[r2SCANh] RaFAt in P4/nmm: computed max. energy gap near EF = 4.306 eV, computed gap between the highest occupied and lowest unoccupied levels = 4.306 eV